According to hybrid DFT (HSE06), the Hf_Mo⁰ defect (site 2 of 2) in Mo₂HfN₃ (P6₃22, hexagonal) (36-atom supercell) has a density of states within about 0.4 eV of the Fermi level of 0.280 states/eV per atom.

According to r2SCAN+SOC, a neutral Pd-on-Ag antisite in PtPdAgAl (P4mm) (32-atom cell) has a density of states within about 0.4 eV of the Fermi level of 0.277 states/eV per atom.